PBEsol predicts that interstitial F at the (211) twin boundary in C11b MoSi2 (area per solute atom of 0.85 nm²) (remark: not checked against measurements) has a Rice-Wang change in cleavage work per impurity atom (negative when embrittling), impurity at its minimum-energy site on either cleaved surface of -3.60 eV.

DD-RSH-CAM predicts that C on N's site in InAl7N8 (space group Cm) (an ordered alloy, on the 2a site with 4 Al neighbours at a mean 1.92 Å) (remark: this method missed its lab check on levels) has a ZPL of the conduction-band-to-defect transition (initial charge state 0) of 3.11 eV, a reorganization energy for electron capture by the q = 0 defect of 0.80 eV, an average vibrational quantum for electron capture by a centre of charge 0 of 76 meV, a lower limit of the Huang-Rhys parameter for electron capture at q = 0 of 10.6, a classical electron capture barrier for charge state 0 of 1.66 eV and a PL peak position for radiative electron capture by the 0 charge state of 2.31 eV.